Calculations on Hf2SeTe3 (P-3m1, #164) with DFT (r2SCAN) yield a theoretical HOMO-LUMO gap of 0.000 eV.

Calculations on magnesium incorporated on the calcium sublattice in CaZn (P63/mmc, #194) (25% Mg doping) with v2-sregTM yield a DOS within ~0.4 eV of E_F of 0.623 states/eV per atom.

Calculations on Sr2AgBi (Fm-3m, #225) with DFT-PBEsol yield a volume per atom of 31.0 Å^3/atom.

Calculations on the (0 1 0) surface of FeAl (Imma, #74) (film 8.0 angstroms in thickness) with hybrid DFT (HSE06) yield a DOS within ~0.2 eV of E_F of 0.230 states/eV per atom, a spin polarization P close to the Fermi level of -3.87 % and a largest local magnetic moment (spin contribution) of 3.119 Bohr magnetons.

With Stillinger-Weber (force field), we obtain for the (11-20) surface of Cd4ZnSSe4 (R3m, #160) (film 8.4 angstroms in thickness) a specific surface energy of 0.82 J/m².

With DFT (r2SCAN), we obtain for aluminum incorporated on the nickel sublattice (site 1 of 2) in Zr2Ni2P3 (P-1, #2) (1 of 8 replaced) a lattice parameter a of 3.649 angstrom, a b lattice parameter of 7.017 angstrom, a lattice constant c of 8.915 angstrom, a doped-site bond distance d_avg, averaged over the 4 nearest neighbours of 2.324 angstrom and a volume change per atom of 1.728 %.

Calculations on a neutral tin-on-hafnium antisite defect (13-fold site) in Hf6RhSn2 (P-62m, #189) (relative to the pure elements, supercell of 27 atoms) with DFT-PBEsol yield an E_form of 1.02 eV.

With rVV10, we obtain for CaMnIrGe2 (I-4m2, #119) a magnetic moment per atom of 0.52 μB per atom.